{"formula": "Pca2_1 HfO2 (011) slab in vacuum (4 cation layers)", "case": "Ps along c, 1 × (OH⁻ on the + face, H⁺ on the − face) adsorbed per cell of area 37 Å²", "xc": "r2SCAN+rVV10", "remark": "not checked against measurements; sensitive to the arrangement of H; the k-mesh can miss a band edge", "IP of the P+ surface [eV]": 7.04, "ionisation energy at the polarisation's negative face [eV]": 5.88, "EA (positive polar face) [eV]": 2.70, "EA (negative polar face) [eV]": 1.53, "theoretical energy band gap (counting any surface states) [eV]": 4.35}